First-principles data

formula, case, functional, remark, infrared intensity per cell for polarization perpendicular to the surface [km/mol]
alpha-cristobalite SiO2 (101) surface carrying 4.9 × 10¹⁴ single silanols/cm², "band of the Si-O stretch of OH bonded to Si (mixed with the bend of OH bonded to Si; motion of the slab's own bonds; 3 modes per cell) at the reacting site before the step O-H* + MoOCl4 → O-MoOCl3* + HCl, slab model with a cell area of 1.6 nm²", PBEsol, not checked against measurements, 190
H/Si(110) (H-capped everywhere but the reacting site), "band of the bend of H bonded to two Si (one mode per cell) at the reacting site after the step SiH2Cl* → SiH* + HCl(g) (at two bonded surface atoms (Si-SiH2Cl and Si-H)), slab model with a cell area of 1.3 nm²", r2SCAN+rVV10, "not checked against measurements; this method's intensities are noisy on Si and Ge, and weak ones by twofold or more; the product may have lower forms", 2.4